Simulation summary

Calculations on the reaction HfCl4 → HfCl3* + Cl* at a full inhibitor layer of HCOOH (bound by HCOOH + OH* → CHO2* + H2O; 6.7 per nm²) on amorphous HfO2 with 6.7 OH per nm² (1.19 nm² cell, gas at 10 Pa) with transition-state theory on optB88-vdW//r2SCAN+rVV10 (remark: not checked against measurements; from a constrained structure, not a true saddle; one patch of a glass that a learned potential made; other bonds change too; with estimated vibrations) yield a log10 of the forward rate constant from the adsorbed state (s⁻¹) at 250 °C of -6.0.
With optB88-vdW//r2SCAN+rVV10, we obtain for the reaction HfCl4 → HfCl3* + Cl* at a full inhibitor layer of butanoic acid (bound by nPrCOOH → C4H7O2* + ½ H2; 6.1 per nm²), less one molecule per cell, on clean Cu(111) (A = 1.48 nm² per cell) (remark: not checked against measurements; the inhibitors move aside, over an unknown barrier; the top may be a constrained point on the way into the layer) an E_TS relative to the separated reactants of 0.36 eV and an increase in TS energy caused by the inhibitor, relative to the uninhibited surface, each at its best site of 1.06 eV.
Calculations on the reaction [C2H3O2]* + WF6 → F* + [C2H3O2]WF5* at a full inhibitor layer of acetic acid (bound by AcOH → C2H3O2* + ½ H2; 7.4 per nm²) on clean W(110) (A = 1.48 nm² per cell) with optB88-vdW//r2SCAN+rVV10 (remark: not checked against measurements; a higher saddle may lie on the way; its electronic state is in doubt) yield an E_TS relative to the separated reactants of 2.33 eV.
With transition-state theory on optB88-vdW//r2SCAN+rVV10, we obtain for the reaction CoCp(CO)2 → Co(C5H5)(CO)* + CO (CoCp(CO)2 = dicarbonyl(cyclopentadienyl)cobalt) at a full inhibitor layer of acetic acid (bound by AcOH + OH* → C2H3O2* + H2O; 0.7 per nm²) on model SiOCH: methylated a-SiO₂, 2.8 Si-CH₃ nm⁻², 1.4 OH nm⁻² (10 Pa gas pressure, 1.45 nm² cell) (remark: not checked against measurements; one patch of a glass that a learned potential made; the slab may have a lower form; with estimated vibrations) an E_a(from adsorbed state, 250 °C) in the Arrhenius rate law of 2.14 eV, a log10 of the forward rate constant from the adsorbed state (s⁻¹) at 250 °C of -8.1, a log10(k_rev/s⁻¹) at 250 °C of 11.0, a common logarithm of k_des in s⁻¹ for the volatile product at 250 °C of 12.2 and a lg of the reactive collision probability at the surface at 250 °C of -17.4.
Calculations on the reaction [C12H28NSi]* + Hf(NMe2)4 → NMe2* + [C12H28NSi]Hf(NMe2)3* (Hf(NMe2)4 = tetrakis(dimethylamido)hafnium) at a full inhibitor layer of (dimethylamino)dimethyl(octyl)silane (bound by SiMe2(nOct)(NMe2) → SiC12H28N* + ½ H2; 1.9 per nm²) on clean Ru(0001) (10 Pa gas pressure, 1.57 nm² cell) with transition-state theory on r2SCAN+rVV10 (remark: not checked against measurements; an unconfirmed saddle; with estimated vibrations) yield a log10(ν / s⁻¹) of the reaction out of the adsorbed state at 250 °C of 8.6.
With transition-state theory on r2SCAN+rVV10, we obtain for (cyclopentadienyl)tris(dimethylamido)zirconium adsorbed on a full inhibitor layer of butanethiol (bound by BuSH → C4H9S* + ½ H2; 5.6 per nm²), less one molecule per cell, on clean (100)-oriented TiN surface (A = 1.78 nm² per cell) (remark: not checked against measurements; its electronic state is in doubt; the reference layer relaxed to a lower form; with estimated vibrations) a log10 k_des (k_des in s⁻¹) for desorption of the intact molecule at 150 °C of 12.7.
Calculations on the reaction HfCl4 → HfCl3* + Cl* (opening one of the surface's Si-Si bonds) on Si0.5Ge0.5(100), with OH on each dimer's Si and H on its Ge, on alternate sides of the row (1.22 nm² cell, gas at 10 Pa) with transition-state theory on optB88-vdW//r2SCAN+rVV10 (remark: r2SCAN+rVV10 missed its lab check on sticking probabilities; a lower path may exist; one random arrangement of the alloy; with estimated vibrations) yield a log10 of the forward rate constant from the adsorbed state (s⁻¹) at 250 °C of -11.5.
Calculations on the reaction Mo(cht)(CO)3 → Mo(cht)(CO)3* (between the inhibitors; Mo(cht)(CO)3 = tricarbonyl(cycloheptatriene)molybdenum) at a full inhibitor layer of bis(dimethylamino)dimethylsilane (bound by SiMe2(NMe2)2 → SiC6H17N2* + ½ H2; 2.0 per nm²) on clean Mo(110) (10 Pa gas pressure, 1.54 nm² cell) with transition-state theory on rev-vdW-DF2//r2SCAN+rVV10 (remark: not checked against measurements; from a constrained structure, not a true saddle; the inhibitors move aside, over an unknown barrier; the top may be a constrained point on the way into the layer; with estimated vibrations) yield a log10 of the forward rate constant from the adsorbed state (s⁻¹) at 250 °C of 0.5.
With transition-state theory on rev-vdW-DF2//r2SCAN+rVV10, we obtain for the reaction C4H12NSi* → CH3* + C3H9NSi* at a full inhibitor layer of (dimethylamino)trimethylsilane (bound by SiMe3(NMe2) → SiC4H12N* + CH3*; 1.1 per nm²) on bare WC(0001), W-terminated (A = 0.88 nm² per cell) (remark: r2SCAN+rVV10 missed its lab check on layers' densities and losses; with estimated vibrations) an Arrhenius activation energy in the forward direction at 250 °C of 0.86 eV, a common logarithm of the forward-reaction rate coefficient in s⁻¹ at 250 °C of 4.8 and a log10 of the forward rate per site in s⁻¹ at 250 °C, ignoring the reverse reaction of 4.8.
With r2SCAN+rVV10, we obtain for the reaction MoO2Br* + H2 → MoHOBr(OH)* on amorphous Al2O3 with 7.2 OH per nm², carrying the product of O-H* + MoO2Br2 → O-MoO2Br* + HBr (1.11 nm² cell) (remark: not checked against measurements; one patch of a glass that a learned potential made; the slab has a lower form) a barrier height measured from the adsorbed state of 1.72 eV, an E_TS relative to the separated reactants of 1.61 eV and a reaction energy from the separated reactants to the adsorbed products of 0.38 eV.
Calculations on the reaction N-H* + MoO2Cl2 → N-MoO2Cl* + HCl on θ-TaN(0001) with 1 ML NH on the next-layer N sites (10 Pa gas pressure, 0.89 nm² cell) with transition-state theory on optB88-vdW//r2SCAN+rVV10 (remark: not checked against measurements; a structure isn't fully relaxed; its electronic state is in doubt; with estimated vibrations) yield an E_A (Arrhenius) for volatile product desorption at 250 °C of 0.28 eV and a common logarithm of k_des in s⁻¹ for the volatile product at 250 °C of 12.4.
Calculations on the reaction [C2H5S2]* + Ru(tmm)(CO)3 → [C2H5S2]Ru(tmm)(CO)2* + CO (Ru(tmm)(CO)3 = tricarbonyl(trimethylenemethane)ruthenium) at a full inhibitor layer of 1,2-ethanedithiol (bound by ethanedithiol + NH2* → C2H5S2* + NH3; 3.4 per nm²) on amorphous Si3N4 with 4.3 NH2 and 4.3 NH per nm² (1.16 nm² cell) with r2SCAN+rVV10 (remark: not checked against measurements; an unconfirmed saddle; its edge-sharing tetrahedra may be unusually reactive; one patch of a glass that a learned potential made; the reference layer relaxed to a lower form; the slab has a lower form) yield an E_TS relative to the separated reactants of 1.17 eV.
Calculations on the reaction Mo(CO)6 → Mo(CO)5* + CO on GaN(0001) with every outermost Ga atom capped, 75% by OH and 25% by H₂O (10 Pa gas pressure, 1.05 nm² cell) with transition-state theory on HSE06-D3(BJ)//r2SCAN+rVV10 (remark: r2SCAN+rVV10 missed its lab check on sticking probabilities; the polar slab has an unscreened field; the slab has a lower form) yield an E_a(from adsorbed state, 250 °C) in the Arrhenius rate law of 1.36 eV, a log10 of the forward rate constant from the adsorbed state (s⁻¹) at 250 °C of -0.4, a log10(k_rev/s⁻¹) at 250 °C of 5.3 and a lg of the reactive collision probability at the surface at 250 °C of -13.6.